palladium diselenide (space group P63/mmc) | PET-OMAD-S (machine-learned potential) (remark: doubtful: it includes the strain energy of another functional's geometry) | energy difference ΔE with respect to the octahedral 1T phase 296.6 meV atom⁻¹